Relaxed structures from a DFT study of these cases:
- tris(cyclopentadienyl)lanthanum adsorbed on bare TiN(100)
- the reaction LaCp3 → La(C5H5)2* + C5H5* (LaCp3 = tris(cyclopentadienyl)lanthanum) on bare TiN(100)
- the reaction LaCp3 → C15H14La* + H* (by C-H scission, with the H going to the surface's N; LaCp3 = tris(cyclopentadienyl)lanthanum) on bare TiN(100)
- the reaction LaCp3 → C15H14La* + H* (by C-H scission, on the surface's metal atoms; LaCp3 = tris(cyclopentadienyl)lanthanum) on bare TiN(100)

They can include metastable forms and reference structures, such as a clean host or a free molecule. Learned potentials proposed many of the starting structures, and made any amorphous part.

A slab (C15H15LaN52Ti52), relaxed in r2SCAN+rVV10 with the first 52 atoms held:
135
Lattice="10.77 0 0 0 10.77 0 0 0 27.5" pbc="T T F"
N 0 0 6
Ti 2.071 0.414 6
N 4.142 0.828 6
Ti 6.214 1.243 6
N 8.285 1.657 6
Ti 10.356 2.071 6
N 1.657 2.485 6
Ti 3.728 2.9 6
N 5.799 3.314 6
Ti 7.87 3.728 6
N 9.942 4.142 6
Ti 1.243 4.557 6
N 3.314 4.971 6
Ti 5.385 5.385 6
N 7.456 5.799 6
Ti 9.527 6.214 6
N 0.828 6.628 6
Ti 2.9 7.042 6
N 4.971 7.456 6
Ti 7.042 7.87 6
N 9.113 8.285 6
Ti 0.414 8.699 6
N 2.485 9.113 6
Ti 4.557 9.527 6
N 6.628 9.942 6
Ti 8.699 10.356 6
Ti 0 0 8.112
N 2.071 0.414 8.112
Ti 4.142 0.828 8.112
N 6.214 1.243 8.112
Ti 8.285 1.657 8.112
N 10.356 2.071 8.112
Ti 1.657 2.485 8.112
N 3.728 2.9 8.112
Ti 5.799 3.314 8.112
N 7.87 3.728 8.112
Ti 9.942 4.142 8.112
N 1.243 4.557 8.112
Ti 3.314 4.971 8.112
N 5.385 5.385 8.112
Ti 7.456 5.799 8.112
N 9.527 6.214 8.112
Ti 0.828 6.628 8.112
N 2.9 7.042 8.112
Ti 4.971 7.456 8.112
N 7.042 7.87 8.112
Ti 9.113 8.285 8.112
N 0.414 8.699 8.112
Ti 2.485 9.113 8.112
N 4.557 9.527 8.112
Ti 6.628 9.942 8.112
N 8.699 10.356 8.112
N 10.767 0.005 10.25
Ti 2.058 0.416 10.215
N 4.143 0.829 10.235
Ti 6.229 1.246 10.224
N 1.652 2.485 10.248
Ti 3.724 2.899 10.225
N 5.801 3.314 10.239
Ti 7.883 3.718 10.243
Ti 1.234 4.55 10.225
N 3.312 4.97 10.237
Ti 5.388 5.385 10.221
N 7.457 5.796 10.242
Ti 9.528 6.203 10.227
N 0.828 6.629 10.237
Ti 2.9 7.04 10.222
N 4.972 7.455 10.237
Ti 7.043 7.872 10.222
N 9.113 8.287 10.243
Ti 0.411 8.708 10.229
N 2.484 9.113 10.234
Ti 4.554 9.525 10.22
N 6.63 9.942 10.236
Ti 8.705 10.372 10.237
N 8.287 1.659 10.251
Ti 10.346 2.073 10.308
N 9.941 4.139 10.251
Ti 4.143 0.822 12.221
Ti 5.788 3.323 12.231
Ti 3.315 4.976 12.229
Ti 7.447 5.8 12.234
Ti 0.84 6.638 12.229
Ti 4.968 7.454 12.234
Ti 9.108 8.287 12.234
Ti 2.498 9.11 12.227
Ti 6.622 9.924 12.227
N 2.083 0.407 12.331
N 6.194 1.239 12.333
Ti 8.277 1.654 12.291
Ti 1.669 2.486 12.252
Ti 9.948 4.156 12.277
Ti 0.009 10.764 12.271
N 3.725 2.897 12.396
N 7.857 3.736 12.398
N 1.251 4.569 12.355
N 5.382 5.386 12.387
N 9.524 6.225 12.36
N 2.902 7.042 12.384
N 7.041 7.868 12.388
N 0.416 8.696 12.376
N 4.558 9.527 12.383
N 8.69 10.344 12.388
N 10.366 2.074 12.568
H 7.091 1.245 14.2
H 10.149 5.412 14.338
H 0.845 9.868 14.434
H 2.682 1.102 14.678
H 1.882 4.537 14.931
C 7.557 1.367 15.17
C 10.478 4.946 15.26
C 1.02 10.501 15.297
C 2.007 0.748 15.444
H 7.062 3.482 15.648
C 1.032 4.549 15.599
H 8.265 10.08 15.633
La 10.273 2.126 15.7
C 8.077 0.321 15.966
C 7.442 2.524 15.974
C 9.684 4.848 16.42
H 8.638 5.101 16.494
C 0.411 10.31 16.551
C 1.995 1.168 16.781
H 10.411 9.587 16.775
C 1.039 4.212 16.961
H 2.657 1.9 17.213
C 8.29 0.835 17.258
C 7.898 2.195 17.263
C 0.989 0.446 17.464
H 1.898 3.903 17.534
C 10.498 4.372 17.466
H 8.677 0.288 18.106
H 7.937 2.861 18.113
H 0.745 0.535 18.514
H 10.19 4.202 18.488

A slab (C15H15LaN52Ti52), relaxed in r2SCAN+rVV10 with the first 52 atoms held:
135
Lattice="10.77 0 0 0 10.77 0 0 0 27.5" pbc="T T F"
N 0 0 6
Ti 2.071 0.414 6
N 4.142 0.828 6
Ti 6.214 1.243 6
N 8.285 1.657 6
Ti 10.356 2.071 6
N 1.657 2.485 6
Ti 3.728 2.9 6
N 5.799 3.314 6
Ti 7.87 3.728 6
N 9.942 4.142 6
Ti 1.243 4.557 6
N 3.314 4.971 6
Ti 5.385 5.385 6
N 7.456 5.799 6
Ti 9.527 6.214 6
N 0.828 6.628 6
Ti 2.9 7.042 6
N 4.971 7.456 6
Ti 7.042 7.87 6
N 9.113 8.285 6
Ti 0.414 8.699 6
N 2.485 9.113 6
Ti 4.557 9.527 6
N 6.628 9.942 6
Ti 8.699 10.356 6
Ti 0 0 8.112
N 2.071 0.414 8.112
Ti 4.142 0.828 8.112
N 6.214 1.243 8.112
Ti 8.285 1.657 8.112
N 10.356 2.071 8.112
Ti 1.657 2.485 8.112
N 3.728 2.9 8.112
Ti 5.799 3.314 8.112
N 7.87 3.728 8.112
Ti 9.942 4.142 8.112
N 1.243 4.557 8.112
Ti 3.314 4.971 8.112
N 5.385 5.385 8.112
Ti 7.456 5.799 8.112
N 9.527 6.214 8.112
Ti 0.828 6.628 8.112
N 2.9 7.042 8.112
Ti 4.971 7.456 8.112
N 7.042 7.87 8.112
Ti 9.113 8.285 8.112
N 0.414 8.699 8.112
Ti 2.485 9.113 8.112
N 4.557 9.527 8.112
Ti 6.628 9.942 8.112
N 8.699 10.356 8.112
N 0 0 10.245
Ti 2.07 0.411 10.227
N 4.142 0.827 10.242
Ti 6.214 1.243 10.226
N 8.285 1.658 10.243
Ti 10.354 2.079 10.236
N 1.655 2.485 10.244
Ti 3.725 2.899 10.225
N 5.8 3.314 10.242
Ti 7.878 3.732 10.233
N 9.941 4.142 10.24
Ti 1.234 4.557 10.234
N 3.313 4.97 10.243
Ti 5.39 5.386 10.228
N 7.457 5.799 10.241
Ti 9.527 6.208 10.217
N 0.829 6.627 10.241
Ti 2.9 7.041 10.23
N 4.972 7.455 10.244
Ti 7.044 7.868 10.233
N 9.113 8.284 10.241
Ti 0.414 8.695 10.232
N 2.485 9.111 10.243
Ti 4.558 9.525 10.228
N 6.629 9.941 10.242
Ti 8.7 10.356 10.225
Ti 4.142 0.827 12.237
Ti 8.285 1.656 12.236
Ti 1.656 2.483 12.237
Ti 5.797 3.313 12.234
Ti 3.316 4.971 12.236
Ti 7.465 5.8 12.249
Ti 0.822 6.627 12.244
Ti 4.973 7.453 12.24
Ti 9.113 8.282 12.238
Ti 2.486 9.11 12.239
Ti 6.629 9.941 12.237
Ti 10.769 10.767 12.241
Ti 9.94 4.158 12.27
N 9.527 6.223 12.321
N 2.072 0.413 12.394
N 6.212 1.241 12.394
N 10.356 2.067 12.404
N 3.728 2.898 12.394
N 7.863 3.72 12.371
N 1.252 4.554 12.377
N 5.385 5.382 12.401
N 2.902 7.04 12.4
N 7.043 7.872 12.397
N 0.414 8.7 12.398
N 4.557 9.526 12.394
N 8.698 10.357 12.395
H 9.939 3.472 14.782
C 9.764 4.527 14.974
H 7.536 4.652 15.069
H 1.056 5.352 15.129
C 8.496 5.144 15.162
C 10.758 5.511 15.193
C 8.714 6.5 15.48
C 10.109 6.725 15.512
H 7.947 7.238 15.666
H 10.596 7.673 15.7
H 1.364 2.989 16.321
H 9.984 1.594 17.102
C 0.916 3.012 17.304
C 10.549 2.284 17.714
La 9.65 4.956 17.742
H 6.479 6.237 17.739
C 1.364 3.775 18.404
H 2.229 4.425 18.416
H 8.338 8.049 18.41
C 7.216 6.132 18.522
C 8.196 7.083 18.873
C 10.305 2.583 19.077
H 6.748 4.127 19.378
C 7.365 5.015 19.379
C 0.514 3.504 19.502
H 9.513 2.17 19.686
C 8.949 6.557 19.951
C 8.427 5.285 20.269
H 0.607 3.92 20.495
H 9.76 7.057 20.463
H 8.78 4.631 21.052

A slab (C15H15LaN52Ti52), relaxed in r2SCAN+rVV10 with the first 52 atoms held:
135
Lattice="10.77 0 0 0 10.77 0 0 0 27.5" pbc="T T F"
N 0 0 6
Ti 2.071 0.414 6
N 4.142 0.828 6
Ti 6.214 1.243 6
N 8.285 1.657 6
Ti 10.356 2.071 6
N 1.657 2.485 6
Ti 3.728 2.9 6
N 5.799 3.314 6
Ti 7.87 3.728 6
N 9.942 4.142 6
Ti 1.243 4.557 6
N 3.314 4.971 6
Ti 5.385 5.385 6
N 7.456 5.799 6
Ti 9.527 6.214 6
N 0.828 6.628 6
Ti 2.9 7.042 6
N 4.971 7.456 6
Ti 7.042 7.87 6
N 9.113 8.285 6
Ti 0.414 8.699 6
N 2.485 9.113 6
Ti 4.557 9.527 6
N 6.628 9.942 6
Ti 8.699 10.356 6
Ti 0 0 8.112
N 2.071 0.414 8.112
Ti 4.142 0.828 8.112
N 6.214 1.243 8.112
Ti 8.285 1.657 8.112
N 10.356 2.071 8.112
Ti 1.657 2.485 8.112
N 3.728 2.9 8.112
Ti 5.799 3.314 8.112
N 7.87 3.728 8.112
Ti 9.942 4.142 8.112
N 1.243 4.557 8.112
Ti 3.314 4.971 8.112
N 5.385 5.385 8.112
Ti 7.456 5.799 8.112
N 9.527 6.214 8.112
Ti 0.828 6.628 8.112
N 2.9 7.042 8.112
Ti 4.971 7.456 8.112
N 7.042 7.87 8.112
Ti 9.113 8.285 8.112
N 0.414 8.699 8.112
Ti 2.485 9.113 8.112
N 4.557 9.527 8.112
Ti 6.628 9.942 8.112
N 8.699 10.356 8.112
Ti 2.067 0.404 10.213
N 4.142 0.828 10.234
Ti 6.217 1.243 10.222
N 8.286 1.655 10.24
Ti 10.357 2.065 10.228
N 1.657 2.486 10.234
Ti 3.73 2.898 10.22
N 5.801 3.314 10.237
Ti 7.871 3.73 10.222
N 9.941 4.144 10.242
Ti 1.24 4.57 10.224
N 3.314 4.973 10.234
Ti 5.383 5.386 10.222
N 7.459 5.8 10.241
Ti 9.536 6.227 10.243
Ti 2.884 7.047 10.231
N 4.968 7.457 10.242
Ti 7.053 7.872 10.225
N 2.48 9.11 10.248
Ti 4.549 9.526 10.229
N 6.627 9.942 10.237
Ti 8.706 10.348 10.232
N 0 10.765 10.249
N 0.826 6.631 10.25
N 9.116 8.285 10.25
Ti 0.409 8.691 10.307
Ti 4.144 0.84 12.226
Ti 8.281 1.657 12.233
Ti 1.666 2.489 12.222
Ti 5.8 3.311 12.234
Ti 9.936 4.136 12.234
Ti 3.332 4.965 12.225
Ti 7.454 5.788 12.233
Ti 4.967 7.453 12.232
Ti 6.615 9.955 12.23
Ti 0.003 0.01 12.258
N 2.079 0.426 12.32
N 1.245 4.541 12.342
Ti 0.835 6.62 12.284
N 7.026 7.866 12.347
Ti 9.099 8.29 12.279
Ti 2.491 9.12 12.263
N 6.213 1.246 12.385
N 10.36 2.071 12.394
N 3.729 2.901 12.383
N 7.87 3.725 12.388
N 5.388 5.384 12.388
N 9.519 6.201 12.402
N 2.913 7.035 12.376
N 4.555 9.53 12.388
N 8.685 10.364 12.373
N 0.414 8.706 12.566
H 1.488 5.526 14.22
H 7.808 8.4 14.268
H 0.992 1.065 14.525
H 3.194 10.21 14.506
H 8.504 0.074 15.203
C 1.37 5.98 15.195
C 8.252 8.626 15.23
C 1.368 0.464 15.343
C 2.51 10.381 15.329
H 3.331 6.979 15.544
La 0.298 8.594 15.697
H 10.143 5.206 15.79
C 8.542 9.913 15.753
C 2.371 6.662 15.927
C 0.279 5.73 16.057
H 8.223 6.621 16.191
C 8.398 7.684 16.271
C 0.858 0.479 16.649
C 2.687 9.882 16.63
H 3.483 9.225 16.946
H 0.011 1.058 16.981
C 8.865 9.755 17.112
C 1.892 6.833 17.24
C 0.6 6.262 17.318
C 8.792 8.379 17.429
C 1.65 10.39 17.443
H 9.115 10.542 17.806
H 2.419 7.307 18.054
H 10.749 6.224 18.201
H 8.97 7.947 18.403
H 1.52 10.201 18.5

A slab (C15H15LaN52Ti52), relaxed in r2SCAN+rVV10 with the first 52 atoms held:
135
Lattice="10.77 0 0 0 10.77 0 0 0 27.5" pbc="T T F"
N 0 0 6
Ti 2.071 0.414 6
N 4.142 0.828 6
Ti 6.214 1.243 6
N 8.285 1.657 6
Ti 10.356 2.071 6
N 1.657 2.485 6
Ti 3.728 2.9 6
N 5.799 3.314 6
Ti 7.87 3.728 6
N 9.942 4.142 6
Ti 1.243 4.557 6
N 3.314 4.971 6
Ti 5.385 5.385 6
N 7.456 5.799 6
Ti 9.527 6.214 6
N 0.828 6.628 6
Ti 2.9 7.042 6
N 4.971 7.456 6
Ti 7.042 7.87 6
N 9.113 8.285 6
Ti 0.414 8.699 6
N 2.485 9.113 6
Ti 4.557 9.527 6
N 6.628 9.942 6
Ti 8.699 10.356 6
Ti 0 0 8.112
N 2.071 0.414 8.112
Ti 4.142 0.828 8.112
N 6.214 1.243 8.112
Ti 8.285 1.657 8.112
N 10.356 2.071 8.112
Ti 1.657 2.485 8.112
N 3.728 2.9 8.112
Ti 5.799 3.314 8.112
N 7.87 3.728 8.112
Ti 9.942 4.142 8.112
N 1.243 4.557 8.112
Ti 3.314 4.971 8.112
N 5.385 5.385 8.112
Ti 7.456 5.799 8.112
N 9.527 6.214 8.112
Ti 0.828 6.628 8.112
N 2.9 7.042 8.112
Ti 4.971 7.456 8.112
N 7.042 7.87 8.112
Ti 9.113 8.285 8.112
N 0.414 8.699 8.112
Ti 2.485 9.113 8.112
N 4.557 9.527 8.112
Ti 6.628 9.942 8.112
N 8.699 10.356 8.112
Ti 2.061 0.404 10.238
N 4.14 0.826 10.242
Ti 6.216 1.242 10.222
N 8.285 1.654 10.239
Ti 10.358 2.057 10.225
N 1.658 2.484 10.236
Ti 3.729 2.896 10.222
N 5.799 3.312 10.238
Ti 7.87 3.73 10.222
N 9.942 4.143 10.239
Ti 1.242 4.561 10.225
N 3.314 4.971 10.233
Ti 5.384 5.384 10.221
N 7.457 5.8 10.235
Ti 9.529 6.227 10.224
N 0.826 6.633 10.248
Ti 2.892 7.048 10.215
N 4.971 7.457 10.236
Ti 7.052 7.873 10.225
Ti 4.548 9.526 10.229
N 6.63 9.942 10.243
Ti 8.714 10.348 10.242
N 9.116 8.287 10.25
Ti 0.41 8.708 10.307
N 2.481 9.113 10.25
N 0.001 10.767 10.251
Ti 4.142 0.833 12.236
Ti 8.272 1.661 12.232
Ti 1.67 2.499 12.228
Ti 5.797 3.314 12.234
Ti 9.939 4.145 12.227
Ti 3.324 4.968 12.224
Ti 7.451 5.783 12.228
Ti 4.976 7.447 12.226
Ti 6.625 9.948 12.235
Ti 0.003 0.009 12.289
N 10.351 2.089 12.337
Ti 0.833 6.617 12.252
N 2.912 7.035 12.327
Ti 9.103 8.274 12.277
Ti 2.494 9.107 12.268
N 2.08 0.428 12.386
N 6.211 1.243 12.389
N 3.73 2.901 12.385
N 7.871 3.726 12.385
N 1.245 4.56 12.395
N 5.386 5.383 12.383
N 9.521 6.2 12.358
N 7.031 7.869 12.353
N 4.56 9.526 12.383
N 8.686 10.364 12.399
N 0.417 8.69 12.568
H 0.031 1.266 14.208
H 8.004 7.601 14.305
H 3.621 8.608 14.479
H 2.408 6.167 14.605
H 9.726 5.628 15.031
C 0.08 0.79 15.179
C 8.538 7.512 15.243
C 3.089 8.18 15.322
C 2.483 6.892 15.402
H 2.257 0.822 15.638
H 8.694 0.538 15.661
C 9.382 6.443 15.653
La 0.303 8.744 15.701
C 9.725 0.502 15.984
C 1.242 0.654 15.972
C 8.304 8.339 16.36
H 7.679 9.219 16.376
C 3.027 8.761 16.601
C 2.057 6.697 16.723
H 3.421 9.728 16.874
C 9.658 6.622 17.018
H 1.589 5.804 17.102
C 10.19 0.181 17.271
C 0.833 0.275 17.265
C 9.013 7.803 17.452
C 2.363 7.862 17.463
H 10.245 5.966 17.64
H 1.479 0.095 18.112
H 9.578 10.688 18.121
H 2.172 8.015 18.517
H 9.027 8.194 18.459

A slab (C15H15LaN52Ti52), relaxed in r2SCAN+rVV10 with the first 52 atoms held:
135
Lattice="10.77 0 0 0 10.77 0 0 0 27.5" pbc="T T F"
N 0 0 6
Ti 2.071 0.414 6
N 4.142 0.828 6
Ti 6.214 1.243 6
N 8.285 1.657 6
Ti 10.356 2.071 6
N 1.657 2.485 6
Ti 3.728 2.9 6
N 5.799 3.314 6
Ti 7.87 3.728 6
N 9.942 4.142 6
Ti 1.243 4.557 6
N 3.314 4.971 6
Ti 5.385 5.385 6
N 7.456 5.799 6
Ti 9.527 6.214 6
N 0.828 6.628 6
Ti 2.9 7.042 6
N 4.971 7.456 6
Ti 7.042 7.87 6
N 9.113 8.285 6
Ti 0.414 8.699 6
N 2.485 9.113 6
Ti 4.557 9.527 6
N 6.628 9.942 6
Ti 8.699 10.356 6
Ti 0 0 8.112
N 2.071 0.414 8.112
Ti 4.142 0.828 8.112
N 6.214 1.243 8.112
Ti 8.285 1.657 8.112
N 10.356 2.071 8.112
Ti 1.657 2.485 8.112
N 3.728 2.9 8.112
Ti 5.799 3.314 8.112
N 7.87 3.728 8.112
Ti 9.942 4.142 8.112
N 1.243 4.557 8.112
Ti 3.314 4.971 8.112
N 5.385 5.385 8.112
Ti 7.456 5.799 8.112
N 9.527 6.214 8.112
Ti 0.828 6.628 8.112
N 2.9 7.042 8.112
Ti 4.971 7.456 8.112
N 7.042 7.87 8.112
Ti 9.113 8.285 8.112
N 0.414 8.699 8.112
Ti 2.485 9.113 8.112
N 4.557 9.527 8.112
Ti 6.628 9.942 8.112
N 8.699 10.356 8.112
N 0 0 10.241
Ti 2.074 0.41 10.216
N 4.142 0.828 10.24
Ti 6.21 1.242 10.233
N 8.284 1.656 10.243
Ti 10.357 2.071 10.231
N 1.657 2.486 10.241
Ti 3.728 2.893 10.234
N 5.799 3.311 10.244
Ti 7.871 3.726 10.228
N 9.943 4.142 10.243
Ti 1.244 4.559 10.226
N 3.314 4.971 10.245
Ti 5.384 5.38 10.226
N 7.456 5.799 10.242
Ti 9.529 6.214 10.228
N 0.829 6.629 10.244
Ti 2.898 7.049 10.234
N 4.97 7.455 10.242
Ti 7.041 7.87 10.225
N 9.115 8.285 10.243
Ti 0.421 8.701 10.236
N 2.486 9.114 10.24
Ti 4.55 9.53 10.232
N 6.627 9.941 10.242
Ti 8.701 10.357 10.225
Ti 0.005 0.002 12.242
Ti 8.286 1.654 12.24
Ti 1.656 2.482 12.238
Ti 5.799 3.31 12.24
Ti 9.943 4.143 12.238
Ti 3.314 4.969 12.24
Ti 7.457 5.798 12.237
Ti 0.831 6.629 12.239
Ti 4.972 7.453 12.234
Ti 9.113 8.285 12.237
Ti 6.631 9.941 12.234
N 2.063 0.422 12.315
Ti 4.131 0.826 12.254
Ti 2.484 9.129 12.264
N 6.216 1.24 12.404
N 10.356 2.072 12.396
N 3.726 2.902 12.397
N 7.871 3.728 12.395
N 1.242 4.559 12.396
N 5.387 5.383 12.394
N 9.528 6.213 12.395
N 2.903 7.04 12.404
N 7.043 7.869 12.395
N 0.41 8.697 12.388
N 4.568 9.521 12.365
N 8.698 10.354 12.396
H 3.082 8.694 14.824
H 4.609 0.142 14.921
C 2.729 9.706 14.995
C 3.535 0.103 15.058
H 0.538 9.424 15.295
C 1.394 10.087 15.283
C 2.695 1.193 15.385
C 1.374 0.709 15.512
H 3.009 2.225 15.479
H 0.5 1.302 15.74
H 5.466 8.738 16.104
C 5.186 8.812 17.146
H 3.867 7.042 17.427
La 2.841 10.315 17.734
C 4.336 7.925 17.841
H 6.274 10.631 17.825
C 5.602 9.813 18.049
H 10.25 0.078 18.109
H 0.931 2.321 18.352
C 0.318 0.225 18.776
C 1.082 1.403 18.903
C 4.242 8.368 19.183
C 5.024 9.534 19.311
C 0.834 10.04 19.685
H 0.448 9.042 19.844
C 2.07 1.178 19.892
H 3.68 7.889 19.972
H 2.799 1.899 20.238
H 5.168 10.107 20.216
C 1.908 10.635 20.381
H 2.503 10.165 21.149

A slab (C15H15LaN52Ti52), relaxed in r2SCAN+rVV10 with the first 52 atoms held:
135
Lattice="10.77 0 0 0 10.77 0 0 0 27.5" pbc="T T F"
N 0 0 6
Ti 2.071 0.414 6
N 4.142 0.828 6
Ti 6.214 1.243 6
N 8.285 1.657 6
Ti 10.356 2.071 6
N 1.657 2.485 6
Ti 3.728 2.9 6
N 5.799 3.314 6
Ti 7.87 3.728 6
N 9.942 4.142 6
Ti 1.243 4.557 6
N 3.314 4.971 6
Ti 5.385 5.385 6
N 7.456 5.799 6
Ti 9.527 6.214 6
N 0.828 6.628 6
Ti 2.9 7.042 6
N 4.971 7.456 6
Ti 7.042 7.87 6
N 9.113 8.285 6
Ti 0.414 8.699 6
N 2.485 9.113 6
Ti 4.557 9.527 6
N 6.628 9.942 6
Ti 8.699 10.356 6
Ti 0 0 8.112
N 2.071 0.414 8.112
Ti 4.142 0.828 8.112
N 6.214 1.243 8.112
Ti 8.285 1.657 8.112
N 10.356 2.071 8.112
Ti 1.657 2.485 8.112
N 3.728 2.9 8.112
Ti 5.799 3.314 8.112
N 7.87 3.728 8.112
Ti 9.942 4.142 8.112
N 1.243 4.557 8.112
Ti 3.314 4.971 8.112
N 5.385 5.385 8.112
Ti 7.456 5.799 8.112
N 9.527 6.214 8.112
Ti 0.828 6.628 8.112
N 2.9 7.042 8.112
Ti 4.971 7.456 8.112
N 7.042 7.87 8.112
Ti 9.113 8.285 8.112
N 0.414 8.699 8.112
Ti 2.485 9.113 8.112
N 4.557 9.527 8.112
Ti 6.628 9.942 8.112
N 8.699 10.356 8.112
N 0 0 10.242
Ti 2.067 0.412 10.235
N 4.141 0.828 10.242
Ti 6.215 1.243 10.226
N 8.286 1.657 10.242
Ti 10.357 2.066 10.231
N 1.656 2.484 10.244
Ti 3.726 2.899 10.228
N 5.799 3.315 10.242
Ti 7.871 3.732 10.226
N 9.942 4.143 10.244
Ti 1.242 4.556 10.229
N 3.313 4.971 10.243
Ti 5.383 5.386 10.228
N 7.456 5.801 10.244
Ti 9.528 6.221 10.235
N 0.828 6.627 10.241
Ti 2.897 7.042 10.232
N 4.971 7.457 10.244
Ti 7.048 7.872 10.234
N 9.113 8.285 10.241
Ti 0.411 8.7 10.213
N 2.486 9.113 10.24
Ti 4.556 9.526 10.225
N 6.629 9.942 10.242
Ti 8.704 10.351 10.233
Ti 4.142 0.827 12.237
Ti 8.285 1.66 12.235
Ti 1.654 2.483 12.24
Ti 5.799 3.314 12.237
Ti 9.943 4.142 12.238
Ti 3.311 4.971 12.239
Ti 7.456 5.802 12.239
Ti 0.828 6.635 12.243
Ti 4.97 7.458 12.24
Ti 2.482 9.112 12.238
Ti 6.627 9.941 12.235
Ti 9.128 8.288 12.262
N 0.423 8.696 12.307
Ti 0.002 10.757 12.256
N 2.074 0.414 12.395
N 6.213 1.244 12.395
N 10.353 2.072 12.403
N 3.728 2.9 12.395
N 7.869 3.729 12.394
N 1.243 4.554 12.399
N 5.384 5.385 12.394
N 9.527 6.209 12.387
N 2.901 7.042 12.397
N 7.039 7.871 12.404
N 4.558 9.528 12.396
N 8.69 10.362 12.37
H 8.553 8.592 14.897
H 9.934 0.131 14.988
C 9.627 8.69 15.031
C 10.355 9.908 15.077
H 10.298 6.576 15.246
C 10.546 7.628 15.234
C 0.938 9.597 15.329
C 1.056 8.187 15.42
H 1.748 10.311 15.401
H 1.973 7.636 15.58
H 7.892 0.327 16.661
H 10.183 1.565 17.304
H 1.163 5.887 17.49
C 8.421 0.239 17.6
La 10.318 8.93 17.754
C 9.625 0.888 17.937
H 9.335 5.653 18.107
C 0.659 6.38 18.309
C 10.059 6.265 18.627
C 8.018 10.23 18.71
H 7.121 9.63 18.773
C 1.253 7.251 19.247
C 9.967 0.516 19.26
H 2.299 7.525 19.286
C 8.968 10.412 19.739
H 0.052 0.871 19.819
C 9.81 7.054 19.776
C 0.252 7.663 20.159
H 8.858 7.159 20.278
H 8.935 9.962 20.72
H 0.395 8.318 21.006

A slab (C15H15LaN52Ti52, net moment 1 μB), relaxed in r2SCAN+rVV10 with the first 52 atoms held:
135
Lattice="10.77 0 0 0 10.77 0 0 0 27.5" pbc="T T F"
N 0 0 6
Ti 2.071 0.414 6
N 4.142 0.828 6
Ti 6.214 1.243 6
N 8.285 1.657 6
Ti 10.356 2.071 6
N 1.657 2.485 6
Ti 3.728 2.9 6
N 5.799 3.314 6
Ti 7.87 3.728 6
N 9.942 4.142 6
Ti 1.243 4.557 6
N 3.314 4.971 6
Ti 5.385 5.385 6
N 7.456 5.799 6
Ti 9.527 6.214 6
N 0.828 6.628 6
Ti 2.9 7.042 6
N 4.971 7.456 6
Ti 7.042 7.87 6
N 9.113 8.285 6
Ti 0.414 8.699 6
N 2.485 9.113 6
Ti 4.557 9.527 6
N 6.628 9.942 6
Ti 8.699 10.356 6
Ti 0 0 8.112
N 2.071 0.414 8.112
Ti 4.142 0.828 8.112
N 6.214 1.243 8.112
Ti 8.285 1.657 8.112
N 10.356 2.071 8.112
Ti 1.657 2.485 8.112
N 3.728 2.9 8.112
Ti 5.799 3.314 8.112
N 7.87 3.728 8.112
Ti 9.942 4.142 8.112
N 1.243 4.557 8.112
Ti 3.314 4.971 8.112
N 5.385 5.385 8.112
Ti 7.456 5.799 8.112
N 9.527 6.214 8.112
Ti 0.828 6.628 8.112
N 2.9 7.042 8.112
Ti 4.971 7.456 8.112
N 7.042 7.87 8.112
Ti 9.113 8.285 8.112
N 0.414 8.699 8.112
Ti 2.485 9.113 8.112
N 4.557 9.527 8.112
Ti 6.628 9.942 8.112
N 8.699 10.356 8.112
Ti 2.073 0.412 10.222
N 4.143 0.828 10.246
Ti 6.223 1.229 10.235
N 8.284 1.653 10.247
Ti 10.348 2.065 10.231
N 1.656 2.487 10.243
Ti 3.726 2.909 10.224
N 5.796 3.314 10.239
Ti 7.868 3.714 10.225
N 9.945 4.144 10.237
Ti 1.257 4.566 10.231
N 3.315 4.972 10.249
Ti 5.37 5.396 10.229
N 7.454 5.799 10.237
Ti 9.535 6.221 10.224
N 0.831 6.628 10.245
Ti 2.9 7.037 10.188
Ti 7.038 7.886 10.229
N 9.113 8.287 10.247
Ti 0.418 8.693 10.239
Ti 4.558 9.516 10.232
N 4.971 7.456 10.251
N 2.486 9.113 10.25
N 6.627 9.941 10.251
Ti 8.69 10.358 10.325
N 0.001 10.766 10.26
Ti 4.128 0.832 12.241
Ti 1.663 2.496 12.236
Ti 5.779 3.316 12.227
Ti 9.956 4.157 12.224
Ti 7.446 5.8 12.221
N 2.902 7.047 12.209
Ti 0.046 0.002 12.256
Ti 8.283 1.691 12.28
N 7.867 3.743 12.349
Ti 3.31 4.997 12.308
Ti 0.869 6.629 12.281
Ti 4.943 7.442 12.299
Ti 9.134 8.235 12.254
Ti 2.495 9.084 12.281
Ti 6.568 9.929 12.296
N 2.069 0.415 12.4
N 6.199 1.257 12.389
N 10.364 2.082 12.386
N 3.726 2.902 12.395
N 1.239 4.544 12.36
N 5.398 5.375 12.356
N 9.532 6.205 12.378
N 7.036 7.854 12.376
N 0.415 8.695 12.374
N 4.55 9.535 12.365
N 8.702 10.349 12.517
H 8.179 2.89 14.331
C 3.184 5.789 14.812
H 7.294 6.901 14.793
H 9.962 7.117 14.778
C 1.901 6.391 14.881
C 4.151 6.83 14.868
H 3.392 4.732 14.953
H 0.97 5.852 15.008
H 5.216 6.684 14.989
C 2.079 7.79 14.968
C 3.465 8.059 14.963
H 1.292 8.524 15.075
H 3.927 9.032 15.069
La 8.36 10.178 15.089
C 8.275 2.236 15.191
H 10.48 2.093 15.472
C 7.894 7.404 15.537
C 9.297 7.552 15.509
C 9.484 1.884 15.84
H 6.149 1.962 15.803
C 7.2 1.816 16.012
C 7.401 8.046 16.693
C 9.677 8.281 16.667
C 9.156 1.241 17.049
H 6.364 8.093 16.998
H 10.689 8.514 16.965
C 7.743 1.2 17.156
C 8.508 8.569 17.4
H 9.857 0.852 17.773
H 7.182 0.777 17.977
H 8.467 9.098 18.341
